First-principles data

* SrCu2Te2 (P-3m1): r²SCAN+rVV10 density-of-states mass of conduction electrons 2.1 m0, effective conduction band density of states (300 K) 7.5e+19 cm^-3, spacing of the two lowest CBs 0.26 eV, hole mass 0.39 m0, m*_DOS,h 0.74 m0, NV (300 K) 1.6e+19 cm^-3
* YBO2Te (Cmc21, #36): DFT (r2SCAN) density-of-states mass of conduction electrons 1.9 m0, effective conduction band density of states (300 K) 6.5e+19 cm^-3, spacing of the two lowest CBs 0.00 eV, hole mass 0.55 m0, m*_DOS,h 1.5 m0, NV (300 K) 4.5e+19 cm^-3
* Li4MgTeO6 (C2, #5): DFT (r2SCAN) density-of-states mass of conduction electrons 0.67 m0, effective conduction band density of states (300 K) 1.4e+19 cm^-3, spacing of the two lowest CBs 3.44 eV, hole mass 2.4 m0, m*_DOS,h 3.2 m0, NV (300 K) 1.5e+20 cm^-3
* K2MnHf2Se6 (C2/m, #12): r²SCAN+rVV10 density-of-states mass of conduction electrons 2.0 m0, effective conduction band density of states (300 K) 6.9e+19 cm^-3, energy offset of the next same-spin conduction band 0.01 eV, hole mass 3.1 m0, m*_DOS,h 7.9 m0, NV (300 K) 5.5e+20 cm^-3
* BaGe4O9 (P321, #150): DFT (r2SCAN) density-of-states mass of conduction electrons 0.39 m0, effective conduction band density of states (300 K) 6e+18 cm^-3, spacing of the two lowest CBs 1.54 eV, hole mass 4.9 m0, m*_DOS,h 12 m0, NV (300 K) 1e+21 cm^-3
* K2MgCdSb2 (P-4m2, #115): r²SCAN+rVV10 density-of-states mass of conduction electrons 0.20 m0, effective conduction band density of states (300 K) 2.3e+18 cm^-3, spacing of the two lowest CBs 0.76 eV, hole mass 0.47 m0, m*_DOS,h 3.4 m0, NV (300 K) 1.6e+20 cm^-3
* K2TlVO4 (Pmmn): DFT (r2SCAN) density-of-states mass of conduction electrons 2.7 m0, effective conduction band density of states (300 K) 1.1e+20 cm^-3, spacing of the two lowest CBs 0.00 eV, hole mass 3.7 m0, m*_DOS,h 5.8 m0, NV (300 K) 3.5e+20 cm^-3
* C12H14O6 (P21/c, #14): r²SCAN+rVV10 density-of-states mass of conduction electrons 8.6 m0, effective conduction band density of states (300 K) 6.3e+20 cm^-3, spacing of the two lowest CBs 0.00 eV, m*_DOS,h 21 m0, NV (300 K) 2.4e+21 cm^-3, VB1–VB2 splitting 0.00 eV
* Ca4AsS2Cl (I4/mmm, #139): DFT (r2SCAN) density-of-states mass of conduction electrons 0.77 m0, effective conduction band density of states (300 K) 1.7e+19 cm^-3, spacing of the two lowest CBs 0.00 eV, hole mass 0.70 m0, m*_DOS,h 1.1 m0, NV (300 K) 2.9e+19 cm^-3
* ScSnTaO6 (P42nm, #102): DFT (r2SCAN) density-of-states mass of conduction electrons 1.2 m0, effective conduction band density of states (300 K) 3.2e+19 cm^-3, spacing of the two lowest CBs 1.03 eV, hole mass 1.9 m0, m*_DOS,h 1.9 m0, NV (300 K) 6.4e+19 cm^-3
* C18H30N4S2 (P-1, #2): r²SCAN+rVV10 density-of-states mass of conduction electrons 3.0 m0, effective conduction band density of states (300 K) 1.3e+20 cm^-3, spacing of the two lowest CBs 0.20 eV, hole mass 4.5 m0, m*_DOS,h 7.3 m0, NV (300 K) 5e+20 cm^-3
* Na2AgTiF8 (Cmmm, #65): DFT (r2SCAN) density-of-states mass of conduction electrons 16 m0, effective conduction band density of states (300 K) 1.7e+21 cm^-3, energy offset of the next same-spin conduction band 2.23 eV, hole mass 18 m0, m*_DOS,h 16 m0, NV (300 K) 1.6e+21 cm^-3
* BaGa4Se7 (Pc): r²SCAN+rVV10 density-of-states mass of conduction electrons 0.24 m0, effective conduction band density of states (300 K) 2.9e+18 cm^-3, spacing of the two lowest CBs 0.24 eV, hole mass 0.95 m0, m*_DOS,h 1.4 m0, NV (300 K) 4.2e+19 cm^-3
* ZnGa3ON3 (P1, #1): DFT (r2SCAN) density-of-states mass of conduction electrons 0.19 m0, effective conduction band density of states (300 K) 2e+18 cm^-3, spacing of the two lowest CBs 1.88 eV, hole mass 1.6 m0, m*_DOS,h 2.5 m0, NV (300 K) 9.9e+19 cm^-3
* NbPOCl8 (Pnma, #62): r²SCAN+rVV10 density-of-states mass of conduction electrons 22 m0, effective conduction band density of states (300 K) 2.5e+21 cm^-3, spacing of the two lowest CBs 0.00 eV, hole mass 14 m0, m*_DOS,h 13 m0, NV (300 K) 1.2e+21 cm^-3
* Li2CaHgCl6 (R3, #146): DFT (r2SCAN) density-of-states mass of conduction electrons 0.94 m0, effective conduction band density of states (300 K) 2.3e+19 cm^-3, spacing of the two lowest CBs 3.36 eV, hole mass 4.7 m0, m*_DOS,h 7.6 m0, NV (300 K) 5.3e+20 cm^-3